## Ba₃ZrTi₂O₉ in Pmm2, P = 8 GPa
RPBE results
remark: doubtful
hole effective mass mh* harmonically averaged over directions: 1.296 m_0

## SrCaSn₂O₆ in Fm-3m
PBEsol results
remark: doubtful
hole effective mass mh* harmonically averaged over directions: 0.975 m_0

## MgZn₂O₃ in R3, +2.4% biaxial strain in (0001), no Poisson relaxation
PBEsol results
hole effective mass mh* harmonically averaged over directions: 0.664 m_0
strain energy: 12.18 meV atom⁻¹
mean in-plane stress (negative in compression): 6.863 GPa

## AlB3N4 in P-6m2
r2SCAN+rVV10 results
hole effective mass mh* harmonically averaged over directions: 1.232 m_0

## Mg6WSeO12 in R-3
r2SCAN results
remark: doubtful
hole effective mass mh* harmonically averaged over directions: 5.613 m_0

## Li₄TaBiNb₂O₁₂ in R3, under uniaxial strain of -1.5% in the [0001] direction
PBEsol results
remark: doubtful
hole effective mass mh* harmonically averaged over directions: 2.971 m_0

## Mo₄Se₅Te₃ in Cm
PBE+D3(BJ) results
hole effective mass mh* harmonically averaged over directions: 1.221 m_0

## Bi₂FeAlO₆ in R3
LDA+U results
hole effective mass mh* harmonically averaged over directions: 1.861 m_0
maximum local spin moment: 4.196 μ_B

## ScCu₃Ga₂O₆ in C2/m
PBEsol results
remark: doubtful
hole effective mass mh* harmonically averaged over directions: 4.213 m_0

## SiGe₅N₈ in Pm, shear strain of +2.25% between the [010] and [001] directions
PBEsol results
remark: doubtful
hole effective mass mh* harmonically averaged over directions: 5.998 m_0

## B1 PbTe
PBEsol results
hole effective mass mh* harmonically averaged over directions: 0.092 m_0
expt.: hole mass 0.2 m_e (rock salt)

## Pb₃CdSe₄ in C2/m, +3% equibiaxial strain in (100)
PBE results
remark: doubtful
hole effective mass mh* harmonically averaged over directions: 0.276 m_0

## LaYAl₂O₆ in P-3m1, same cell size and shape as LaYSc₂O₆
PBE results
hole effective mass mh* harmonically averaged over directions: 1.903 m_0

## LaGaSc₂O₆ in R3, -2.4% equibiaxial strain in (10-10)
PBE results
hole effective mass mh* harmonically averaged over directions: 1.877 m_0
strain energy: 10.80 meV atom⁻¹
mean in-plane stress (negative in compression): -6.008 GPa

## Mo₂SSe₃ in Imm2
rev-vdW-DF2 results
hole effective mass mh* harmonically averaged over directions: 0.940 m_0

## Zr2N2S in P-3m1
r2SCAN results
hole effective mass mh* harmonically averaged over directions: 0.456 m_0

## GeSi₂O₆ in C222
PBE results
remark: doubtful
hole effective mass mh* harmonically averaged over directions: 3.066 m_0

## MgCdZnS₃ in P3m1
MS2 results
hole effective mass mh* harmonically averaged over directions: 0.509 m_0

## Sc₂InGaO₆ in R3, +1.5% equibiaxial strain in (0001)
PW91 results
remark: doubtful
hole effective mass mh* harmonically averaged over directions: 2.721 m_0

## LaYNb2O8 in C2, +1.5% biaxial strain in the (010) plane
PBEsol results
remark: doubtful
hole effective mass mh* harmonically averaged over directions: 1.802 m_0

## YGaAl₄N₆ in Cm, +0.5% equibiaxial strain in (001)
PBE results
remark: doubtful
hole effective mass mh* harmonically averaged over directions: 2.207 m_0

## Ga₄NP₃ in P-4m2
revPBE+D3(BJ) results
hole effective mass mh* harmonically averaged over directions: 0.198 m_0

## Rb4ZnHgCl8 in Pm, on the lattice of Cs4ZnHgCl8
PBEsol results
remark: doubtful
hole effective mass mh* harmonically averaged over directions: 1.394 m_0

## CaZn₃O₄ in Amm2
mBJ results
remark: doubtful
hole effective mass mh* harmonically averaged over directions: 1.772 m_0